DFT results

An O atom (bonded to 3 In at 2.04 to 2.13 Å) (the higher in coupling of 2 such) in amorphous InGaZnO4 of low density (4.75 g/cm³) (defect-free, quenched sample 4) was studied in LAK on r2SCAN geometries (remark: such values missed their lab check; a learned potential made the glass), where its ¹⁷O C_Q equals 4.56 MHz.

Within DFT-r2SCAN, an O atom (bonded to 2 Ga and 1 Zn; 2.97 Å from the defect) at an O vacancy (charge 0; the missing O was bonded to 3 Ga; nearest metals Ga at 1.4 Å, Ga at 1.7 Å, Ga at 1.9 Å, Zn at 3.5 Å and Zn at 3.5 Å) in amorphous In-Ga-Zn oxide (In:Ga:Zn = 1:3:2) (remark: such values missed their lab check; a learned potential made the glass) is found to have a ¹⁷O C_Q of 5.10 MHz and an asymmetry parameter η of the electric field gradient tensor of 0.78.

Within HSE06 on r2SCAN geometries, an O atom (bonded to 2 Ga and 1 Zn; to 1 In, 2 Ga and 1 Zn without the defect; 3.71 Å from the defect) at interstitial H (charge -1; as a hydroxyl; nearest metals Ga at 2.3 Å, Zn at 2.3 Å, In at 2.6 Å, Ga at 2.8 Å and Ga at 3.0 Å) in amorphous In-Ga-Zn-O (In:Ga:Zn = 1:2:1) (remark: such values missed their lab check; a learned potential made the glass; it may ionize in a larger cell; metals trap two of the electrons, and in HSE06 such forms are almost never as stable as charge +1) is found to have a ¹⁷O C_Q of -4.12 MHz.

An O atom (bonded to 3 In and 1 Zn; 3.36 Å from the defect) at an O vacancy (charge +2; the missing O was bonded to 2 In and 2 Zn; nearest metals In at 2.0 Å, Zn at 2.3 Å, Zn at 2.3 Å, In at 3.0 Å and Zn at 3.4 Å) in amorphous In-Ga-Zn-O (In:Ga:Zn = 3:1:1) was studied in HSE06 on r2SCAN geometries (remark: such values missed their lab check; a learned potential made the glass; includes a lasting rearrangement of the glass), where its ¹⁷O C_Q equals -2.59 MHz.

Within HSE06 on r2SCAN geometries, an O atom (bonded to 4 In; 3.68 Å from the defect) at an O vacancy holding one H (charge +1; as H on metal; the missing O was bonded to 3 In; nearest metals In at 2.0 Å, In at 2.0 Å, In at 2.2 Å, Ga at 3.5 Å and Zn at 3.7 Å) in amorphous In-Ga-Zn-O (In:Ga:Zn = 3:1:2) (remark: such values missed their lab check; a learned potential made the glass) is found to have a ¹⁷O C_Q of -2.94 MHz.

An O atom (bonded to 3 Ga; 2.95 Å from the defect) at an O vacancy holding two H (charge 0; as two H on metals; the missing O was bonded to 3 Ga; nearest metals Ga at 1.7 Å, Ga at 1.9 Å, Ga at 2.1 Å, Ga at 2.9 Å and Ga at 3.2 Å) in amorphous-phase Ga2O3 was studied in HSE06 on r2SCAN geometries (remark: such values missed their lab check; a learned potential made the glass), where its ¹⁷O C_Q equals 5.18 MHz.

An O atom (bonded to 2 Ga and 1 Zn; 3.10 Å from the defect) at interstitial H (charge +1; as a hydroxyl; nearest metals Zn at 2.3 Å, Ga at 2.4 Å, Zn at 2.6 Å, Zn at 2.8 Å and Ga at 3.1 Å) in amorphous GaZnO_x (Ga/Zn = 2/1) was studied in LAK on r2SCAN geometries (remark: such values missed their lab check; a learned potential made the glass), where its ¹⁷O C_Q equals 4.62 MHz.

Within HSE06 on r2SCAN geometries, an O atom (bonded to 1 In, 1 Ga and 1 Zn; to 1 In, 1 Ga and 2 Zn without the defect; 2.54 Å from the defect) at an O vacancy (charge 0; the missing O was bonded to 1 Ga and 3 Zn; nearest metals Zn at 1.5 Å, Zn at 1.6 Å, Zn at 1.9 Å, Ga at 2.6 Å and Zn at 3.1 Å) in amorphous In-Ga-Zn-O (In:Ga:Zn = 1:3:6) (remark: such values missed their lab check; a learned potential made the glass; includes a lasting rearrangement of the glass) is found to have a ¹⁷O C_Q of 5.05 MHz.

Within HSE06 on r2SCAN geometries, an O atom (bonded to 4 Zn; 3.42 Å from the defect) at interstitial H (charge -1; as H on metal; nearest metals Zn at 1.6 Å, Zn at 1.9 Å, In at 2.7 Å, Zn at 2.9 Å and Zn at 2.9 Å) in amorphous InZnO_x (In/Zn = 1/3) (remark: such values missed their lab check; a learned potential made the glass; usually not the lowest form at this charge; includes a lasting rearrangement of the glass) is found to have a ¹⁷O C_Q of 1.55 MHz.

Within DFT-r2SCAN, an O atom (bonded to 1 In, 1 Ga and 2 Zn at 1.96 to 2.11 Å) in amorphous In-Ga-Zn oxide (In:Ga:Zn = 2:2:1) (defect-free, quenched sample 7) (remark: such values missed their lab check; a learned potential made the glass) is found to have a ¹⁷O C_Q of -1.58 MHz and an asymmetry parameter η of the electric field gradient tensor of 0.82.